DFT results

[TASK] As6 Ga7 Sb1 (space group R3m, No. 160): theoretical smallest direct gap = 0.482 eV